First-principles data

According to MACE-MPA-0 (machine-learned potential), tetragonal ordered Na₀.₅Li₀.₅LaTi₂O₆ (I4/mmm) (remark: doubtful: the cell and its end members may not have kept one structure) has a NaLaTi₂O₆–LiLaTi₂O₆ mixing energy (P4/mmm endmembers as reference) of -0.686 meV/atom.